Task: estimate the LAK on r²SCAN geometries result for a Zn atom (with a share of the trapped electrons; neighbours O at 1.97, 2.02 and 2.07 Å; nearest metal Zn at 2.38 Å; 2.65 Å from the defect) at interstitial H (charge -1; as a hydroxyl; nearest metals Zn at 2.5 Å, Ga at 2.7 Å, Zn at 2.7 Å, In at 2.8 Å and Zn at 2.8 Å) in amorphous InGaZnO4 (remark: such values missed their lab check; a learned potential made the glass; metals trap two of the electrons, and in HSE06 such forms are almost never as stable as charge +1; includes a lasting rearrangement of the glass; the sign means little, as η is near 1).
Answer: quadrupole coupling C_Q of ⁶⁷Zn 16.8 MHz and field-gradient asymmetry η 0.98